Simulation summary

Y8PtSe3S4 (R-3m) | GGA-PBEsol | mean density of states in a window of roughly ±0.4 eV centred on E<sub>F</sub>: 0.470 states/eV per atom
Sn<sub>3</sub>CoIr<sub>2</sub>Sc<sub>3</sub> (P-62m) | HSE06 hybrid DFT | mean density of states in a window of roughly ±0.4 eV centred on E<sub>F</sub>: 0.248 states/eV per atom | spin polarization ratio near the Fermi energy: -17.16 % | largest local spin magnetic moment μ<sub>spin</sub>: 1.211 μB
ErNa<sub>3</sub>Cl<sub>6</sub>(010) (P2<sub>1</sub>/c), 3.6 Å slab | GGA-PBEsol | γ<sub>surf</sub>: 0.4 J/m2
Zn<sub>3</sub>La<sub>4</sub>Si<sub>5</sub> (P-6m2), substitutional Ag on the Zn site (Ag<sub>Zn</sub>) (site 1 of 2), substituted fraction x = 1/9 | r2SCAN meta-GGA | lattice parameter a: 4.209 Å | lattice constant c: 17.50 Å | average of the 3 shortest interatomic distances from the doping site: 2.500 Å | volumetric strain based on volume per atom: 0.592 %
HgAg<sub>2</sub>SiS<sub>3</sub>Se(010) (Cm), 7.9 Å slab | HSE06 hybrid DFT | electron affinity (EA): 4.2 eV
orthorhombic Ba<sub>2</sub>SiO<sub>4</sub> (Pnma), substitutional Mg on the Ba site (Mg<sub>Ba</sub>) (20-fold site), substituted fraction x = 1/8 | r2SCAN meta-GGA | lattice parameter a: 7.522 Å | lattice parameter b: 5.688 Å | lattice constant c: 10.47 Å | ⟨d<sub>NN</sub>⟩ at the dopant site: 1.975 Å | volumetric strain based on volume per atom: 0.045 %
ordered Al<sub>2</sub>Se<sub>0.5</sub>S<sub>1.5</sub>Te (Cm) | PET-OMAD-S+D3(BJ) (machine-learned potential) | ΔH<sub>f</sub>: -0.8 eV atom⁻¹
NiPtSi (P4/nmm) | GGA-PBEsol | elastic stiffness c33: 404.9 GPa | elastic stiffness c44: 68.84 GPa | Poisson's ratio (Hill): 0.356 | longitudinal wave speed c<sub>L</sub> in a polycrystal: 5.184 km/s | aggregate shear-wave velocity V<sub>S</sub>: 2.448 km/s | elastic Debye temperature θ<sub>D</sub>: 353.1 K
Ba3Ti2S7 (I4/mmm), neutral Ba vacancy (9-fold site), 24-atom cell, from the pure elements | vdW-DF3-opt2 (remark: doubtful: it includes the strain energy of another functional's geometry) | defect formation enthalpy ΔH<sub>f</sub>: 6.8 eV
Heusler InPt<sub>2</sub>Sc(110), 11.5 Å slab | DFT-LDA | vacuum work function: 4.4 eV
Y2ZnSn (P21/m), (001) surface, 7.9 Å film | SOGGA | computed band gap E<sub>g</sub>: 0.0 eV
Cd<sub>2</sub>AgCu<sub>3</sub>Si<sub>2</sub>Te<sub>8</sub> (C2) | HLE16 | m<sub>h</sub>* (harmonic average over directions): 0.353 mₑ
TlHF2 (C2/m) | WC | volume per atom: 19 A^3/atom
AlMo<sub>3</sub>W<sub>2</sub>N<sub>6</sub> (P3m1), neutral Mo vacancy (V<sub>Mo</sub>) (site 3 of 3), cell size N<sub>atoms</sub> = 48 | GGA-PBEsol | mean density of states in a window of roughly ±0.4 eV centred on E<sub>F</sub>: 0.549 states/eV per atom
IrTaSi (Pnma), substitutional Mn on the Ta site (Mn<sub>Ta</sub>), substituted fraction x = 1/8 | r2SCAN meta-GGA | ΔE<sub>sub</sub>: 1.1 eV
SnAgSc(11-20) (P-6m2), 7.0 Å slab | r2SCAN meta-GGA | mean density of states in a window of roughly ±0.2 eV centred on E<sub>F</sub>: 0.711 states/eV per atom
In5Sn (R32), (10-10) surface, 6.6 Å film | GGA-PBEsol | vacuum work function: 4.0 eV
Pd<sub>6</sub>Y<sub>2</sub>B(0001) (R-3m), 4.6 Å slab | HSE12s (remark: doubtful: it includes the strain energy of another functional's geometry) | γ<sub>surf</sub>: 1.2 J/m2
Li3N (P6/mmm), S substituting for N, 1 in 8 | GGA-PBEsol | ΔE<sub>sub</sub>: -1.1 eV
Ga<sub>6</sub>Te<sub>4</sub>SeS, neutral antisite S on the Te sublattice (S<sub>Te</sub>) (site 4 of 4) in a sheet, cell size N<sub>atoms</sub> = 60 | GGA-PBEsol (remark: doubtful) | electron affinity (EA): 3.8 eV
AlY<sub>3</sub>Se<sub>2</sub>, (001) slab, thickness: approx. 13 Å, indexing: ordered cell | optPBE-vdW | computed band gap E<sub>g</sub>: 0.0 eV
GaCoRuZr (F-43m), neutral antisite Zr on the Ga sublattice (Zr<sub>Ga</sub>), 32-atom supercell, elemental reference states | rMS-RPBEl (remark: doubtful: it includes the strain energy of another functional's geometry) | defect formation enthalpy ΔH<sub>f</sub>: 1.0 eV
Al<sub>7</sub>P<sub>2</sub>As<sub>5</sub> (Imm2), neutral As vacancy (V<sub>As</sub>) (site 3 of 3), cell size N<sub>atoms</sub> = 28 | HSE06 hybrid DFT | computed largest spacing between adjacent energy levels near the Fermi level: 0.847 eV | computed energy of the lowest unoccupied state relative to the highest occupied state: 0.304 eV | net spin magnetization integrated over the cell: 1 μB | largest local spin magnetic moment μ<sub>spin</sub>: 0.095 μB
TiSiC2 (P-4m2), B substituting for C, 1 in 16 | GGA-PBEsol | computed largest spacing between adjacent energy levels near the Fermi level: 0.209 eV | computed energy of the lowest unoccupied state relative to the highest occupied state: 0.209 eV